tetragonal GaSb in I-4m2, No. 119 / MACE-MPA-0 (machine-learned potential) / volume: 24.0 Å³/atom